Simulation summary

* a Si vacancy near the interface of SiO2 on 4H-SiC(1-100), 1.9 Å into the 4H-SiC from interface 1, at a site bonded to 4 C: hybrid DFT (HSE06) (remark: one site in one model; one charge is only metastable; this method missed its lab check) (-3/-4) charge transition level above the VBM of 4H-SiC 3.66 eV, ε(-3/-4) relative to the conduction band minimum of 4H-SiC, measured downward -0.53 eV, trap energy E_T − E_V for the -3/-4 transition, with respect to the a-SiO2 valence band 5.82 eV, E_C − E_t (-3/-4, a-SiO2) 1.66 eV